Crystal	Space group	Theory	Result
PdPS (100)	Pbcn	r²SCAN+rVV10	E_vac − E_VBM 5.89 eV
FeNi₉Ga₂ (113)	P4/mmm	DFT (r2SCAN)	surface formation energy 2.00 J/m²